DFT results

O vacancy near the interface of monoclinic HfO2(001) on amorphous SiO2, z = 6.2 Å into amorphous SiO2, with z = 0 at interface 1
functional: r²SCAN
remark: one site in one model; a metastable level in HSE06; includes a wider rearrangement of the stack; the same calculation in HSE06 missed its lab check
transition level above valence band of monoclinic HfO2 (+2/+1): 2.39 eV